DFT results

r2SCAN+rVV10 gives Si$_{29.6}$Ba$_{5.6}$O$_{64.8}$ glass (remark: a learned potential made the glass) an electronic contribution to the dielectric constant of 2.37 and an ε$_{static}$ of 5.97. r2SCAN+rVV10 predicts that Si$_{0.429}$C$_{0.238}$N$_{0.333}$:H glass (16 at.% H, 2.019 g/cc) (remark: a learned potential made the glass) has an electronic contribution to the dielectric constant of 3.99 and an ε$_{static}$ of 6.35.